DFT results

tetragonal ordered Sn0.1Ge0.3Si0.6 (space group I-4m2)
functional: PBEsol
lowest zone-centre optic mode frequency (negative when imaginary): 62.25 cm^-1

MgHgZn2Se4 (space group P3m1)
functional: r2SCAN
lowest zone-centre optic mode frequency (negative when imaginary): 25.80 cm^-1